Calculated properties

Calculations on a regular Si-O bond near the interface of SiO2 on the polar faces of 4H-SiC (1.7 Å into the amorphous SiO2 from interface 1, the Si face, (0001), of 4H-SiC against SiO2, total charge 0, reaction: Si-O + H2 → Si-H + H-O) with r²SCAN+rVV10 + transition-state theory with a kT/h prefactor (remark: one path at one site in one model; not checked against measurements) yield a log10 of the ZPE-corrected forward rate constant in s⁻¹ at 125 °C of -25.5, a log10 of the ZPE-corrected forward rate constant in s⁻¹ at 400 °C of -9.6, a log10(k$_{reverse}$ [s⁻¹]) at 125 °C, incl. ZPE of 0.4 and a log10(k$_{reverse}$ [s⁻¹]) at 400 °C, incl. ZPE of 5.7.
Calculations on Ru$_\text{i}$ diffusion in 4H-SiC (path: the lowest for long-range travel within one plane, charge 0) with PBEsol (remark: a rival form or path lies close; not checked against measurements) yield an activation volume for migration (positive when the barrier increases with pressure) of 4.1 Å³, a ∂E$_m$/∂ε$_{biax}$ in the (001) plane, tensile strain positive of -265 meV/%, a (∂E$_m$/∂ε)_min over orientations, uniaxial stress along [100], tension positive of -181 meV/% and a maximum strain derivative of the migration barrier over orientations, uniaxial stress along [100] (tensile strain positive) of 27 meV/%.
With optB88-vdW//r²SCAN+rVV10, we obtain for the reaction [C2H3O2]* + Hf(NMe2)4 → NMe2* + [C2H3O2]Hf(NMe2)3* (Hf(NMe2)4 = tetrakis(dimethylamido)hafnium) at a full inhibitor layer of acetic acid (bound by AcOH + OH* → C2H3O2* + H2O; 5.7 per nm²), less one molecule per cell, on wurtzite CoO(0001) with 5.7 bridging OH per nm² (a model of cobalt's native oxide) (1.40 nm² cell) (remark: not checked against measurements; other bonds change too; this method nearly closes the oxide's gap) a reaction energy to the adsorbed products, relative to the separated reactants of -0.23 eV.
With LAK on r²SCAN geometries, we obtain for a Ga atom (bonded to 5 O at 1.85 to 2.14 Å) in amorphous In-Ga-Zn oxide (In:Ga:Zn = 1:1:2) (defect-free, quenched sample 5) (remark: such values missed their lab check; a learned potential made the glass) a ⁷¹Ga quadrupole coupling constant (C_Q) of -20.1 MHz.